| formula | case | functional | remark | result |
|---|---|---|---|---|
| a-InGaZnO (In:Ga:Zn = 1:1:2) | O atom (neighbours Ga at 1.83 Å (which has 3 O), Zn at 1.95 Å (4 O), Zn at 2.09 Å (4 O), In at 2.39 Å (5 O); 2.63 Å from the defect) at an O vacancy with one H 4.0 Å away (charge 0; as H on metal; the missing O was bonded to 2 In and 2 Zn; the metals nearest to the vacant site are Ga at 1.8 Å, In at 2.0 Å, Zn at 2.1 Å, Zn at 2.8 Å and Zn at 3.3 Å) | r2SCAN | not checked against measurements; a learned potential made the glass; this form is never the stable one in HSE06 | isotropic hyperfine interaction constant of the ¹⁷O nucleus -68.0 MHz; ¹⁷O HFC tensor principal value of least magnitude -48.0 MHz; ¹⁷O hyperfine tensor eigenvalue of second-largest magnitude -48.0 MHz; ¹⁷O hyperfine principal value (largest in magnitude) -107 MHz |
| bare aluminum (111) substrate | band of the skeletal bend at C bonded to Al and O (mixed with the skeletal bend at Al bonded to 9 Al and C; one mode per cell) at the reacting site after the step Ru(dmbd)(CO)3 → Ru(dmbd)(CO)2* + CO* (dmbd = 2,3-dimethylbutadiene), in-plane cell area of 1.1 nm² | r²SCAN+rVV10 | such values missed their lab check in r2SCAN+rVV10; the product may have lower forms | harmonic frequency ω 315 cm⁻¹; harmonic vibrational frequency upon H-to-D isotopic substitution 315 cm⁻¹ |
| wurtzite GaN | pair made of phosphorus at the nitrogen position and calcium at the gallium position, M_tot = 0 μ_B at q = +1, M_tot = 1 μ_B at q = 0, metastable state at q = +1 | HISS | it has rearranged away from the named sites | ΔQ (+1/0) 12.80 amu^½ Å; largest single-atom relaxation between charge states +1 and 0 1.03 angstrom |
| alpha-quartz GeO2 | pair made of yttrium at the germanium position and nitrogen at the oxygen position, most favourable atomic arrangement for each defect charge | DD-r²SCAN | the pair may not be bound; not checked against measurements | trace of the relaxation volume tensor for q = -2, EF at the VBM 10.0 Å3; relaxation volume at charge -2, Fermi level at the bottom of the conduction band -5.2 Å3; dE_f/dε_∥ ((001) biaxial strain, tension positive, charge state -2, EF = E_VBM) 8 meV/%; dE_f/dε for uniaxial stress ∥ [100] (ε > 0 in tension, q = -2, EF = E_VBM, min. over orientations) -13 meV/%; max ∂E_form/∂ε for [100] uniaxial stress, tension positive, maximum taken over orientations, charge state q = -2, εF = VBM 32 meV/% |
| bare W(110) | one impact of a neutral 50 eV Ar atom, incident at 55° from the normal, on a line that passes 1.26 Å from W at the top and 1.01 Å from W at the top, slab at 0 K, at the moment of the greatest force on the projectile | RPBE on r²SCAN geometries | not checked against measurements; one trajectory, not a mean | E_pot relative to the resting slab plus the isolated projectile 18.21 eV |
| hydroxyl-covered (0001) face of alpha-Al2O3 with 15.3 bridged OH groups/nm² | band of the symmetric C-H stretch of CH3 bonded to C (one mode per cell) at the reacting site after the step O-H* + Si(nPr)Cl3 → O-Si(nPr)Cl2* + HCl, in-plane cell area of 1.4 nm² | PBEsol | such values missed their lab check in r2SCAN+rVV10; the product may have lower forms | harmonic frequency ω 2925 cm⁻¹ |
| O vacancy decorated with NH near the interface of amorphous HfO2 on amorphous In2O3 | distance from interface 1 into the amorphous HfO2: 1.0 Å | HISS | one site in one model; the passivant doesn't stay bonded at the defect; the defect moves or rebonds away from this site; a nearby site is lower; a lower state of another sort isn't counted; includes a wider rearrangement of the stack; its depth differs with its charge; the same calculation in HSE06 missed its lab check | thermodynamic transition level ε(+6/+5) relative to the valence band maximum of amorphous In2O3 1.54 eV; thermodynamic transition level ε(+5/0) relative to the valence band maximum of amorphous In2O3 2.18 eV |
| HfF4(-111) surface | reaction Hf* + 4 F* + 4 Sn(acac)2(g) → Hf vacancy + Hf(acac)4(g) + 4 SnF(acac)(g) at a top Hf atom (originally bonded to 6 F), surface area of 1.78 nm² per cell | rev-vdW-DF2//r²SCAN+rVV10 | r2SCAN+rVV10 missed its lab check on which materials etch | ΔE_rxn per atom removed (overall reaction) 1.65 eV |